Calculations on ordered BiSb3Se0.5S5.5 (#6) with PBEsol0 (remark: doubtful: it includes the strain energy of another functional's geometry) yield a ΔH_mix relative to BiSb3Se6 (Cm) and BiSb3S6 (Cm) of -2.815 meV atom⁻¹.